compound & symmetry & case & method & remark & result \\
\hline
O-precovered Ru(0001) (0.25 ML, hcp sites, 2×2) & - & surface Ru atom (bonded to 9 Ru, and to O of the adsorbate; 1.2 Å below the adsorbate-free surface's top heavy atom) beside the adsorbed product of the step H2O → OH* + H* (H2O dissociates at a bond to H), adsorbate coverage of 0.99 per nm² & RPBE ΔSCF on r²SCAN+rVV10 geometries & the product may have lower forms & Ru 3d5/2 core-electron binding energy (CEBE) from E$_F$ on a scale anchored to one measured line 279.79 eV; Ru 3d5/2 chemical shift referenced to the substrate's own Ru 3d5/2 line -0.21 eV \\
etch reaction in which HF in water breaks the Zn-O bond of Zn(OH)(H$_2$O)$_2$-OGa(OH)$_2$(H$_2$O) (a cluster mimicking IGZO, ITO or another oxide of In, Ga, Zn or Sn) & - & with 3 extra explicit water molecules and 1 M etchant, route where the new group first attaches to the metal & ωB97M-V/C-PCM//B3LYP-D4 & this method missed its lab check; the change with temperature is unreliable; the metal has fewer neighbors than in many solids, so may react far more easily than its film; the metal may hold too few waters; ωB97M-V's barriers on metals are below measured ones; forms with a further bridge, which can be much lower, were left out & log₁₀(k$_{TST}$/s⁻¹) per bond (80 °C, [etchant] = 1 M) 10.0 \\
amorphous SiO$_2$ surface with an OH density of 4.1 nm⁻² & - & reaction [C6H4N3]* + MoO2Cl2 → Cl* + [C6H4N3]MoO2Cl at a full inhibitor layer of benzotriazole (bound by benzotriazole + OH* → C6H4N3* + H2O; 2.1 per nm²), less one molecule per cell,, surface cell area 1.45 nm² & rev-vdW-DF2//r²SCAN+rVV10 & not checked against measurements; one patch of a glass that a learned potential made; the reference layer relaxed to a lower form; the separated products may be too high; the slab has a lower form & overall energy change of reaction from isolated reactants to isolated products 0.80 eV \\
the aqueous cleavage of the Si-O bond of Si(CH3)(OH)2-OSiH3 (a cluster model of a low-k organosilicate) by F⁻ & - & 3 further explicit waters, etchant at 1 mol/L, associative path & ωB97M-V/C-PCM//B3LYP-D4 & this method missed its lab check & Gibbs free energy of the reactant complex relative to the separated reactants at 25 °C 13.5 kJ/mol; activation free energy from the separated reactants to the first transition state (Si–F bond formation) at 25 °C 54.7 kJ/mol; free energy of the adduct intermediate relative to the isolated reactants at 25 °C 38.5 kJ/mol; free energy of the second transition state (Si–O bond breaking) relative to the isolated reactants at 25 °C 60.1 kJ/mol; Gibbs free energy of the product complex relative to the separated reactants at 25 °C 27.0 kJ/mol \\
hydroxyl-covered (0001) face of alpha-Al$_2$O$_3$ bearing 15.3 bridged OH groups per square nanometre & - & O atom (in C2H6AlO3; bonded to 2 O) of the adsorbed product of the step O-AlMe2* + O3 → O-AlMe(CH2-OOOH)* (earlier: AlMe3 monomer binds at O-H and loses Me as CH4), adsorbate coverage of 0.73 per nm² & r²SCAN on r²SCAN+rVV10 geometries & the product may have lower forms; less sure, as electrons probably drifted into a level that the hole pulls down & Bader atomic charge q(O) in the core-hole final state, hole charge counted 0.01 e; extra electrons in the adsorbate's Bader volumes with the core hole relative to the ground state (overestimate of charge transfer) 0.18 \\
V_O near the a-SiO$_2$/a-InGaZnO$_4$ interface & - & 5.9 Å into the amorphous SiO2 from interface 2, total charge 0, reaction: Si-Si + H2 → Si-H + H-Si & RPBE & one path at one site in one model; may include a change elsewhere in the stack; not checked against measurements & forward activation energy 2.62 eV; reverse activation energy 1.80 eV; reaction energy (negative = exothermic) 0.82 eV \\
NiCp2 adsorbed on bare W(110) & - & coverage 0.88 per nm², intact & vdW-DF2 & the same calculation in r2SCAN+rVV10 missed its lab check; partly dissociated, with a bond stretched by over 18% & adsorption energy E$_{ads}$ (negative = exothermic) -2.94 eV \\
gaseous FeOCl⁺ & - & quintet, cation of: chlorooxoiron & PBE0-D3(BJ)//ωB97X-D3(BJ) & - & septet electronic energy relative to the quintet 0.41 eV \\
gaseous 1-methylcyclopentadiene (MeCpH) & - & C atom (bonded to 3 C), single molecule in vacuum & r²SCAN on r²SCAN+rVV10 geometries & - & Bader charge on C in the ground state -0.14 e; Bader atomic charge q(C) in the core-hole final state, hole charge counted -1.16 e \\
dissociative attachment (e + AlI → Al + I⁻, gas phase) & - & - & r²SCAN-D4//ωB97X-D3(BJ) & not checked against measurements & E$_{th}$ (thermochemical, 0 K) 0.65 eV \\
amorphous In-Ga-Zn-O (In:Ga:Zn = 4:2:3) & - & O atom (bonded to 3 In and 1 Ga; 3.94 Å from the defect) at interstitial H (charge -1; as a hydroxyl; nearest metals Ga at 2.4 Å, Zn at 2.6 Å, Zn at 2.8 Å, In at 2.9 Å and Ga at 3.0 Å) & DFT-r2SCAN & not checked against measurements; a learned potential made the glass; metals trap two of the electrons, and in HSE06 such forms are almost never as stable as charge +1; without the cell's charged background, about 0.2 eV higher per unit of positive charge; with the core hole its sign may differ & O 1s binding energy shift in the initial-state approximation, relative to the O mean in the pristine film 0.65 eV; initial-state O 1s core-level binding energy shift relative to the same atom in the defect-free structure 0.16 eV \\
amorphous InGaZnO4 & - & In atom (neighbours O at 2.06, 2.08, 2.11, 2.14 and 2.17 Å; nearest metal Ga at 3.07 Å; 3.7 Å from the defect) at an O vacancy (charge +1; the missing O was bonded to 1 In, 2 Ga and 1 Zn; nearest metals Ga at 1.8 Å, Zn at 2.1 Å, In at 2.3 Å, Ga at 2.3 Å and Ga at 3.4 Å) & DFT-r2SCAN & a learned potential made the glass; it may ionize in a larger cell; this form is never the stable one in HSE06 & N$_s$↑ − N$_s$↓ in the atom's PAW sphere 0.003 electrons; p-orbital spin population in the atom's PAW sphere 0.000 electrons; d-orbital spin population in the atom's PAW sphere 0.000 electrons \\
Si-terminated tetragonal MoSi$_2$(112) with Mo substituted for one first-layer Si atom & - & - & r²SCAN+rVV10 on rescaled rev-vdW-DF2 geometries & the same calculation in rev-vdW-DF2 missed its lab check on pure metals & ΔE$_{sub}$ (Mo from Mo(s), Si to Si(s)) 2.17 eV; impurity segregation energy, E(this site) − E(same site type 4.4 Å deep) -0.29 eV \\
fragmentation of gas-phase Mo(CO)4(PF3)⁺ to CO⁺ and neutral Mo(CO)3(PF3) & - & - & ωB97M-V//ωB97X-D3(BJ) & not checked against measurements; far from the other functionals & reaction energy for dissociation at 0 K 7.81 eV \\
Cu at the Σ5 (210)[001] symmetric tilt grain boundary in bcc Mo & - & substituting on the most compressed Mo site, one solute atom per 0.89 nm² & DFT-r2SCAN & this method missed its lab check & segregation energy from substitutional solution in bulk molybdenum (negative when the solute is bound) -0.67 eV \\
bare Si(001)-(2×1) surface, biaxial strain −1.5% & - & reaction P (second layer) + Si (top layer) → P (top layer) + Si (second layer) (direct exchange between the top two layers; the two bonded atoms swap places directly, with no adatom or vacancy to help), 2.29 nm² supercell & r²SCAN+rVV10 & its electronic state is in doubt & ZPE correction to E$_a$ -0.04 eV \\
SiHF(a) → SiH(a) + F(a) on the Rh(111) facet & - & - & RPBE//rev-vdW-DF2 & not checked against measurements & ΔE$_r$ (each adsorbed species calculated separately) 1.18 eV \\
amorphous In-Ga-Zn-O (In:Ga:Zn = 3:2:1) & - & O atom (bonded to 2 In, 1 Ga and 1 Zn; 3.18 Å from the defect) at an O vacancy (charge 0; the missing O was bonded to 2 In and 1 Ga; nearest metals In at 1.7 Å, In at 1.8 Å, Ga at 2.4 Å, In at 3.0 Å and Ga at 3.4 Å) & DFT-r2SCAN & such values missed their lab check; a learned potential made the glass & ¹⁷O QCC (C_Q) 1.16 MHz; η$_Q$ 0.68 \\
RuCp2 adsorbed on hydroxylated anatase TiO2(001), with 4.7 terminal OH per nm² & - & coverage 0.78 per nm², intact & r²SCAN+rVV10 & the real surface's reconstruction is left out & shortest Ru-H bond length between adsorbate and surface 2.39 Å; largest Δd(Ru-C) on adsorption 0.020 Å \\
scandium monosilicide (ScSi) & Cmcm, No. 63 & Sc lattice sites left vacant at random, 6.2 defects per 100 lattice sites, i.e. 12% of the Sc sublattice & r²SCAN on PBEsol geometries & - & density of states at the Fermi level 0.48 states/(eV atom) \\
amorphous HfO2 between TiN(001) electrodes with 5.2 more O per nm² & - & Hf atom (bonded to 7 O at 2.05 to 2.40 Å; 2.5 Å from the defect's centre; 3.5 Å into the amorphous HfO2 from the electrode's outer plane) at an O vacancy (2.1 Å into the amorphous HfO2 from the electrode's outer plane) in a stack & LAK ΔSCF on r²SCAN geometries & atoms' shifts narrowly missed their lab check; one small model of the interface; the stack has a lower, rebuilt form; a final state screened by an electron from the metal, up to 1 eV under the poorly screened one; the frozen core made Hf's shifts 21% too large in test molecules & Hf 4f core-level shift relative to the same atom in the defect-free structure -0.11 eV \\
the gas-phase reaction ScBr3 → ScBr2 + Br & - & - & a collision-limit estimate on ωB97M-V//PBE0-D3(BJ) & not checked against measurements; unsure, as CCSD(T) disagrees & log10 of an upper bound on the high-pressure rate constant in s⁻¹ at 200 °C -27.9; log10 of an upper bound on the high-pressure rate constant in s⁻¹ at 300 °C -20.1; log10 of an upper bound on the high-pressure rate constant in s⁻¹ at 400 °C -14.5 \\
reaction [Ba(H$_2$O)$_9$]²⁺ + C$_2$H$_4$NO$_2$⁻ ⇌ [Ba(C$_2$H$_4$NO$_2$)(H$_2$O)$_8$]⁺ + H$_2$O in aqueous solution & - & ligand, in any protonation state: glycinate & r²SCAN-D4/SMD//B3LYP-D4 with no outer waters & the same calculation in ωB97M-V/SMD missed its lab check; the method's mean absolute error on like measurements is 8.8 log units & binding constant expressed as log10 K at 25 °C 3.6 \\
Σ29 (520)[001] symmetric tilt grain boundary in fcc Ir & - & - & PBEsol + SOC + Landauer transport & the same calculation in r2SCAN missed its lab check & resistance-area product 0.742 fΩ m²; mean electron reflectivity 59.1 %; Landauer conductance per unit cross-sectional area 0.7968 ×10¹⁵ S/m² \\